Within r2SCAN shifted to the HSE06 gap+SOC, LiSrBiS3 [P21/m] is found to have a refractive index at 589 nm in a direction 28° from the a axis of 3.05, a refractive index at 589 nm at 41° to the c axis of 3.34 and a refractive index along the b axis at 589 nm of 3.35.
Tl3UGe2Te6 [C2/m] was studied in r2SCAN+rVV10 shifted to the HSE06 gap, where its refractive index at 589 nm in a direction 50° from the a axis equals 4.83, its refractive index along the b axis at 589 nm equals 4.89 and its refractive index at 589 nm at 33° to the c axis equals 5.23.
F4 Sr1 Zn1 [P2$_1$/c] was studied in r2SCAN shifted to the HSE06 gap, where its refractive index at 589 nm nearly normal to the bc plane equals 1.47, its refractive index along the b axis at 589 nm equals 1.49 and its refractive index at 589 nm at 6° to the c axis equals 1.49. As measured, F4 Sr1 Zn1 (I41/a) has a refractive index of 1.455 (at 589 nm, in the basal plane).
Within r2SCAN shifted to the HSE06 gap, Ca2 N4 Pa1 Sc1 [P2/m] is found to have a n(589 nm, E ⊥ ab) of 2.64, a refractive index along the b axis at 589 nm of 2.83 and a refractive index n along [100] at λ = 589 nm of 2.86.
Ag1 K3 O6 Pb2 [C2/m] was studied in r2SCAN shifted to the HSE06 gap, where its n(589 nm) nearly ⊥ ab equals 2.09, its refractive index along the b axis at 589 nm equals 2.20 and its refractive index at 589 nm in a direction 3° from the a axis equals 2.21.
Within r2SCAN shifted to the HSE06 gap, paracostibite (cobalt antimony sulfide) is found to have a refractive index n along [100] at λ = 589 nm of 5.25, a refractive index along the b axis at 589 nm of 5.99 and a refractive index along the c axis at 589 nm of 5.54.
As2 Be1 Cs2 Rb2 [R-3m] was studied in r2SCAN+rVV10 shifted to the HSE06 gap, where its refractive index at 589 nm (E ⊥ c) equals 2.47 and its refractive index along the c axis at 589 nm equals 2.99.
O4 Pt1 Sn1 [P2/m] was studied in r2SCAN shifted to the HSE06 gap, where its refractive index at 589 nm at 36° to the c axis equals 2.28, its refractive index at 589 nm in a direction 36° from the a axis equals 2.37 and its refractive index along the b axis at 589 nm equals 2.59.
Within r2SCAN+rVV10 shifted to the HSE06 gap, Cl1 In1 S1 [P2$_1$/c] is found to have a refractive index at 589 nm in a direction 9° from the a axis of 2.18, a n(589 nm) nearly ⊥ ab of 2.27 and a refractive index along the b axis at 589 nm of 2.30.
RbPb2VCl8 [P2/m] was studied in r2SCAN+U+rVV10 shifted to the HSE06 gap, where its refractive index at 589 nm at 32° to the c axis equals 1.92, its refractive index along the b axis at 589 nm equals 1.95 and its refractive index at 589 nm in a direction 33° from the a axis equals 1.96.
Br4 Cu1 K1 Na1 [P-1] was studied in r2SCAN+rVV10 shifted to the HSE06 gap, where its refractive index at 589 nm at 25° to the c axis equals 1.75, its refractive index for 589 nm light polarised at an angle of 42° to the b-axis equals 1.89 and its refractive index at 589 nm nearly normal to the bc plane equals 2.97.
Within r2SCAN shifted to the HSE06 gap, Al1 Cs1 F6 Tl2 [R-3m] is found to have a refractive index at 589 nm (E ⊥ c) of 1.66 and a refractive index along the c axis at 589 nm of 1.65.
C$_2$H$_6$N$_3$O$_4$PS [Cc] was studied in r2SCAN+rVV10 shifted to the HSE06 gap, where its refractive index at 589 nm in a direction 33° from the a axis equals 1.54, its refractive index at 589 nm at 27° to the c axis equals 1.78 and its refractive index along the b axis at 589 nm equals 1.80.
Nb1 O12 P4 [C2/c] was studied in r2SCAN shifted to the HSE06 gap, where its refractive index along the b axis at 589 nm equals 1.66, its refractive index at 589 nm at 46° to the c axis equals 1.67 and its refractive index at 589 nm in a direction 14° from the a axis equals 1.75.
Within r2SCAN+rVV10 shifted to the HSE06 gap, K3Re2OBr10 [I422] is found to have a refractive index at 589 nm (E ⊥ c) of 2.42 and a refractive index along the c axis at 589 nm of 3.41.
Within r2SCAN+rVV10 shifted to the HSE06 gap, C$_9$H$_{11}$AlN$_2$ [C2/m] is found to have a refractive index along the b axis at 589 nm of 1.56, a refractive index along the c axis at 589 nm of 1.87 and a refractive index along a* (λ = 589 nm) of 1.99.
Within r2SCAN+rVV10 shifted to the HSE06 gap, TlGaCl4 [Pnma] is found to have a refractive index n along [100] at λ = 589 nm of 1.88, a refractive index along the b axis at 589 nm of 1.83 and a refractive index along the c axis at 589 nm of 1.84.
Within r2SCAN shifted to the HSE06 gap, Ac1 N4 Rb2 Re1 [Pmn2$_1$] is found to have a refractive index n along [100] at λ = 589 nm of 2.36, a refractive index along the b axis at 589 nm of 2.22 and a refractive index along the c axis at 589 nm of 2.27.
Within r2SCAN+rVV10 shifted to the HSE06 gap, Sb6 Sn1 Te10 [R-3m] is found to have a refractive index at 589 nm (E ⊥ c) of 4.44 and a refractive index along the c axis at 589 nm of 5.30.
Within r2SCAN+rVV10 shifted to the HSE06 gap, Se1 Te1 [P1] is found to have a refractive index at 589 nm in a direction 26° from the a axis of 4.53, a refractive index for 589 nm light polarised at an angle of 53° to the b-axis of 4.81 and a refractive index at 589 nm at 21° to the c axis of 6.16.
Within r2SCAN shifted to the HSE06 gap, Ce1 Er3 S6 [P2$_1$/m] is found to have a refractive index for 589 nm light polarised at an angle of 42° to the b-axis of 2.42, a refractive index at 589 nm in a direction 39° from the a axis of 2.49 and a refractive index at 589 nm at 34° to the c axis of 2.51.
Fe4 O9 Ti2 [Cc] was studied in r2SCAN+U shifted to the HSE06 gap, where its refractive index along the b axis at 589 nm equals 2.25, its refractive index at 589 nm nearly normal to the bc plane equals 2.38 and its refractive index at 589 nm at 5° to the c axis equals 2.59.
Within r2SCAN+rVV10 shifted to the HSE06 gap, HoYGeI2 [P3m1] is found to have a refractive index at 589 nm (E ⊥ c) of 2.65 and a refractive index along the c axis at 589 nm of 3.23.
Ca2 O6 Ru1 Y1 [P2$_1$/c] was studied in r2SCAN shifted to the HSE06 gap, where its refractive index at 589 nm in a direction 50° from the a axis equals 2.31, its refractive index at 589 nm at 26° to the c axis equals 2.34 and its refractive index for 589 nm light polarised at an angle of 23° to the b-axis equals 2.39.
yttrium chloride (YCl$_3$) [C2/m] was studied in r2SCAN+rVV10 shifted to the HSE06 gap, where its n(589 nm, E ⊥ ab) equals 1.73, its refractive index n along [100] at λ = 589 nm equals 1.76 and its refractive index along the b axis at 589 nm equals 1.77.
Within r2SCAN+U+rVV10 shifted to the HSE06 gap, Cl4 H1 V1 [C2/c] is found to have a refractive index along the b axis at 589 nm of 1.85, a refractive index at 589 nm at 18° to the c axis of 1.85 and a refractive index at 589 nm in a direction 15° from the a axis of 1.95.
Within r2SCAN shifted to the HSE06 gap, O6 Sb2 W1 [P-1] is found to have a refractive index for 589 nm light polarised at an angle of 43° to the b-axis of 2.31, a refractive index at 589 nm in a direction 39° from the a axis of 2.39 and a refractive index at 589 nm at 45° to the c axis of 2.55.
Cd1 Cl8 Pb3 [C222] was studied in r2SCAN+rVV10 shifted to the HSE06 gap, where its refractive index n along [100] at λ = 589 nm equals 2.03, its refractive index along the b axis at 589 nm equals 1.99 and its refractive index along the c axis at 589 nm equals 2.09.
Ba2 Bi1 O11 V3 [P2$_1$/c] was studied in r2SCAN shifted to the HSE06 gap, where its refractive index along the b axis at 589 nm equals 2.07, its refractive index along the c axis at 589 nm equals 2.10 and its refractive index along a* (λ = 589 nm) equals 2.15.
Ni2HTeO6 [P1] was studied in r2SCAN+U shifted to the HSE06 gap, where its index of refraction at 589 nm for light polarized almost perpendicular to the ac-plane equals 2.13, its refractive index at 589 nm at 15° to the c axis equals 2.54 and its refractive index at 589 nm in a direction 12° from the a axis equals 3.38.
Within r2SCAN+rVV10 shifted to the HSE06 gap, Au1 Cs1 Np1 S3 [Cmcm] is found to have a refractive index n along [100] at λ = 589 nm of 3.00, a refractive index along the b axis at 589 nm of 2.40 and a refractive index along the c axis at 589 nm of 3.35.
Within r2SCAN+rVV10 shifted to the HSE06 gap, Ca$_2$Al(OH)$_6$I·2H$_2$O [P1] is found to have a refractive index at 589 nm in a direction 4° from the a axis of 1.63, a refractive index at 589 nm at 55° to the c axis of 1.64 and a refractive index at 589 nm at 35° to the c axis of 1.66.